DFT results

According to RPBE//r²SCAN+rVV10, the etch step (*O)3SiF + HF(g) → (*O)2SiF2 + *OH (HF breaking the Si-O back bond) on amorphous SiO2 with 4.1 F per nm² (at the Si that starts bonded to F at 1.56, O at 1.61, O at 1.62 and O at 1.64 Å, whose 1.64 Å bond breaks, 1.45 nm² cell) (remark: r2SCAN+rVV10 missed its lab check on barriers; one patch of a glass that a learned potential made; one site of one small amorphous model; the surface is metastable, as it has a lower form) has a reaction barrier measured from the adsorbed initial state of 1.21 eV, a transition-state energy relative to the separated reactants of 1.25 eV, a reverse barrier of 2.48 eV and an effective activation energy E<sub>a</sub>,eff (greatest rise from any state to any later state) of 1.25 eV.
According to HSE06, the carbon-gallium pair (C<sub>O</sub>–Ga<sub>Hf</sub>) in ordered Hf<sub>0.5</sub>Zr<sub>0.5</sub>O<sub>2</sub> (Pc, monoclinic) (polar orthorhombic phase, Hf and Zr in alternate (001) planes, charge 0, spin 1/2, on the O site with 2 Hf and 1 Zr at a mean 2.11 Å, about C1 symmetry, nucleus: Zr with 7 O at 2.03 to 2.83 Å and 1 C at 2.31 Å, 2.31 Å from the atom with the most spin) (remark: this charge is never the stable one; the isotropic part lacks core polarization) has a ⁹¹Zr anisotropic hyperfine coupling constant b (A∥ = a + 2b) of -0.60 MHz.
At the rev-vdW-DF2//r²SCAN+rVV10 level, the reaction Co(OCH3)* + Cl* + CH3OH(g) → Co(OCH3)2* + HCl(g) at the added Co atom (originally bonded to 4 Cl) on CoCl<sub>2</sub>(10-14) slab with one more CoCl<sub>2</sub> unit (simulation cell with a 1.49 nm² cross-section parallel to the surface) (remark: not checked against measurements; its electronic state is in doubt) shows a reaction energy of the ligand's uptake of 0.39 eV.
According to HISS, an arsenic dopant on an oxygen site (As<sub>O</sub>) in ZnO (overall spin moment 1 μB when the defect charge is +4, 0 μB when it is +3) (remark: it has rearranged away from the named sites; one charge is never the lowest (negative U); the same atoms are lower as another defect; an unsure charge correction; such barriers missed their lab check, and real ones can be far lower) has a Marcus activation energy for electron capture by the defect in charge state +4 of 0.57 eV, a ΔE<sub>b</sub> for hole capture, q = +3 (classical, from potential energy curves along the configuration coordinate) of 0.00 eV and a non-radiative hole-capture barrier by Marcus theory, starting from charge state +3 of 0.00 eV.